Computed values

binary-encounter-Bethe (BEB) theory on G0W0 levels//ωB97X-D3(BJ) run on gaseous TaMeCl3, name: trichloro(methyl)tantalum (remark: not checked against measurements) finished: total electron-impact ionization cross section Q_ion(8 eV) = 0.0929 Å², total electron-impact ionization cross section Q_ion(10 eV) = 0.339 Å², total electron-impact ionization cross section Q_ion(12 eV) = 0.654 Å², total electron-impact ionization cross section Q_ion(15 eV) = 2.93 Å², total electron-impact ionization cross section Q_ion(20 eV) = 7.59 Å², total electron-impact ionization cross section Q_ion(30 eV) = 13.5 Å²